First-principles data

H_i near the Al2O3/InP(001) interface with In termination, 0.3 Å into the InP from interface 2, the lower cation-terminated (001) face of InP against Al2O3, bonded to 1 O at charge +1, bonded to 1 O at charge -1; r2SCAN meta-GGA (remark: one site in one model; one charge is only metastable; includes a wider rearrangement of the stack; the H stays a proton, with its electrons on the stack's own atoms; the same calculation in HSE06 missed its lab check); transition level above valence band of InP (+1/0) 1.29 eV
H_i near the HfO2/InP(001) interface with In termination, 6.2 Å into the InP from interface 2, the lower cation-terminated (001) face of InP against HfO2, bonded to 1 P at charge +1, bonded to 1 In at charge -1; HISS (remark: one site in one model; its depth differs with its charge; the same calculation in HSE06 missed its lab check); transition level above valence band of InP (+1/-1) 1.55 eV
vacant P site near the interface of pseudomorphic In0.5Ga0.5As on InP(001), 8.2 Å into the InP from interface 1, at a site bonded to 4 In; HSE06 hybrid DFT (remark: one site in one model; one charge is only metastable; this method missed its lab check); transition level above valence band of InP (+1/-1) 1.05 eV; transition level below conduction band of InP (+1/-1) 0.28 eV